Computed values

rhombohedral perovskite barium cerate(11-20) surface, 9.4 Å film / GGA-PBEsol / E_vac − E_VBM 4.97 eV
BiLaO2Se(010) surface (space group P21/m, monoclinic), 8.1 Å film / PBEsol+D3 / E_vac − E_VBM 4.20 eV
HfS4Ti (space group C2/m, monoclinic), freestanding sheet, 3 layers / SCAN+rVV10 / E_vac − E_VBM 6.38 eV
CdGaSbTe(11-20) surface (space group R3m, rhombohedral), 4.4 Å film / HSE06 hybrid DFT / E_vac − E_VBM 5.59 eV
AsBa4Br5(100) surface (space group Immm, orthorhombic), 4.9 Å film / DFT-LDA / E_vac − E_VBM 3.76 eV
NiO6Y2Zn(11-20) surface (space group R-3, rhombohedral), 8.1 Å film / GGA-PBEsol / E_vac − E_VBM 6.21 eV
AlAs2In3Sb2(11-20) surface (space group P3m1, trigonal), 6.6 Å film / r2SCAN meta-GGA / E_vac − E_VBM 5.23 eV
Cl3K2Rb(010) surface (space group Immm, orthorhombic), 6.4 Å film / PBE0@PBE / E_vac − E_VBM 7.52 eV
BiCaLi(100) surface (space group Pnma, orthorhombic), 11.5 Å film / mBEEF (remark: doubtful: the cell's symmetry or starting geometry may have kept it from a lower structure) / E_vac − E_VBM 3.62 eV
La2Pt2SbP (space group P3m1), (11-20) surface, 6.6 Å film / HSE06 hybrid DFT (remark: doubtful: this k-mesh is coarse for a metal) / E_vac − E_VBM 3.91 eV
MoSSe (space group Pnnm, orthorhombic), freestanding sheet, 1 layer / r2SCAN+rVV10 / E_vac − E_VBM 5.80 eV
CdHK2Sb(100) surface (space group P21/m, monoclinic), 21.2 Å film / LAK / E_vac − E_VBM 2.03 eV
MgCd4Te5 (space group R3m), (11-20) surface, 4.6 Å film / r2SCAN meta-GGA / E_vac − E_VBM 5.73 eV
HfP2Sr(11-20) surface (space group R3m, rhombohedral), 5.7 Å film / GGA-PBEsol / E_vac − E_VBM 3.66 eV
Al3GaN2P2(11-20) surface (space group P3m1, trigonal), 8.7 Å film / r2SCAN meta-GGA / E_vac − E_VBM 5.28 eV
SeTeTlY(11-20) surface (space group P-6m2, hexagonal), 8.4 Å film / HSE06 hybrid DFT / E_vac − E_VBM 4.93 eV
AgAlSe2 (space group P3m1), (11-20) surface, 3.7 Å film / r2SCAN meta-GGA / E_vac − E_VBM 6.05 eV
CdMgTe4Zn2(11-20) surface (space group R3m, rhombohedral), 11.0 Å film / r2SCAN+D3(BJ)-ATM / E_vac − E_VBM 5.58 eV
CaF6Mn(100) surface (space group C2/m, monoclinic), 11.7 Å film / HSEsol / E_vac − E_VBM 10.55 eV
TlO4Br (space group Pnma), (001) surface, 3.8 Å film / MS0 / E_vac − E_VBM 7.80 eV
Pt5Se9Te (space group Cm, monoclinic), freestanding sheet, 1 layer / r2SCAN+D3(BJ) (remark: doubtful) / E_vac − E_VBM 5.70 eV
hexagonal diamond silicon(10-11) surface (space group P63/mmc, hexagonal), 13.2 Å film, hydrogen-capped / TASK / E_vac − E_VBM 4.61 eV
CrF4Na2(010) surface (space group P21/c, monoclinic), 18.7 Å film / vdW-DF-C09 / E_vac − E_VBM 2.70 eV
Ga2PAs (space group R-3m), (11-20) surface, 9.8 Å film / r2SCAN+rVV10 / E_vac − E_VBM 5.16 eV
As2Ga5P2Sb(100) surface (space group C2, monoclinic), 13.4 Å film / HISS / E_vac − E_VBM 5.24 eV
La2O6W(100) surface (space group Pmn21, orthorhombic), 11.0 Å film / GGA-PBEsol / E_vac − E_VBM 7.02 eV
SeTeZr (space group P63mc, hexagonal), freestanding sheet, 2 layers / r2SCAN meta-GGA / E_vac − E_VBM 5.02 eV
Ga2S2Te (space group Cc), (010) surface, 10.4 Å film / HSEsol / E_vac − E_VBM 6.05 eV
C2CuNa(110) surface (space group P4/mmm, tetragonal), 10.5 Å film / HISS / E_vac − E_VBM 6.39 eV
zirconium trisulfide (ZrS3) (space group P21/m, monoclinic), freestanding sheet, 1 layer / r2SCAN+D3(BJ)-ATM / E_vac − E_VBM 6.30 eV
CdMgS2(010) surface (space group Pna21, orthorhombic), 4.1 Å film / EV93 / E_vac − E_VBM 6.07 eV
Rb2CdZn2O4 (space group C2/m), (110) surface, 13.1 Å film / N12-SX / E_vac − E_VBM 4.53 eV